DFT results

Bi₄PoSeTe₄ (space group No. 160) by rev-vdW-DF2 -> volume per atom 34.2 Å^3/atom
Ni2CrGeO6 (space group P1) by r2SCAN+U -> volume per atom 9.6 Å^3/atom
Cu3Si2Bi3 (space group Pm) by r2SCAN+rVV10 -> volume per atom 21.4 Å^3/atom
Zn3Sb2As4 (space group P21) by r2SCAN+rVV10 -> volume per atom 24.8 Å^3/atom
Ba₂CuTaTe₅ (space group No. 6) by DFT (r2SCAN) -> volume per atom 34.7 Å^3/atom
Ir6Ge (space group Pmc21) by DFT (r2SCAN) -> volume per atom 14.8 Å^3/atom
MnAl2 (space group C2/c) by DFT (r2SCAN) -> volume per atom 14.1 Å^3/atom
Al₂As₄W (space group No. 4) by r2SCAN+rVV10 -> volume per atom 20.4 Å^3/atom
Cs2CdGe4 (space group Fddd) by DFT (r2SCAN) -> volume per atom 38.4 Å^3/atom
O₇Sb₂Ti (space group No. 62), treated as non-magnetic by r2SCAN+rVV10 -> volume per atom 11.2 Å^3/atom
YRhOsS5 (space group P-1) by r2SCAN+rVV10 -> volume per atom 17.0 Å^3/atom
cubic perovskite BaCrO3 (space group Pm-3m) by DFT (r2SCAN) -> volume per atom 12.0 Å^3/atom